Crystal  Symmetry  System  Functional  Remark  Result
gaseous MoCp(allyl)⁻  -  doublet, anion of: (allyl)(cyclopentadienyl)molybdenum  PBE0-D3(BJ)//ωB97X-D3(BJ)  a ground state's spin is unsure  E_elec(S = 3/2) − E_elec(S = 1/2) 0.14 eV
Mo interstitial in a-HfSiO4  -  0 charge state, average over supercells  r2SCAN  not checked against measurements; a learned potential made the glass; charge or spin leaves the guest in some cells; an electronic state is unsure  migration energy barrier to a distance of 10 Å, referenced to the lowest site 2.07 eV
diamond-cubic Ge  Fd-3m  I on Ge's site  r2SCAN  -  r_min(I–Ge), charge state q = +2 2.79 Å; I dopant offset from the lattice site at q = +2 0.09 Å; r_min(I–Ge), charge state q = +1 2.79 Å; I dopant offset from the lattice site at q = +1 0.07 Å; r_min(I–Ge), charge state q = 0 2.74 Å; I dopant offset from the lattice site at q = 0 0.93 Å
a single Cl adatom on bare β-Mo2N(001)  -  -  r²SCAN+rVV10  not checked against measurements; the slab's magnetism may be an artefact  ΔE_ads from the free atom (negative = exothermic) -4.313 eV